According to GGA-PBEsol, a (110)-cut slab of Sr₂Cu (~8 Å thick) has a work function of 2.6 eV.
According to GGA-PBEsol, the (112̄0) facet of LaZnSi (P6̄m2, no. 187) (23.0 Å thin film) has a work function of 3.5 eV.